Calculated properties

the gas-phase ion-pair formation e⁻ + TiMeCl3 → TiCl3⁻ + CH3⁺ + e⁻ by CCSD(T)//ωB97X-D3(BJ) (remark: not checked against measurements; a large triples correction) → thermochemical threshold energy at 0 K 10.22 eV
the gas-phase dissociative electron attachment e⁻ + BCl(NH2)2 → B(NH2)2 + Cl⁻ by CCSD(T)//ωB97X-D3(BJ) (remark: not checked against measurements) → thermochemical threshold energy at 0 K 1.76 eV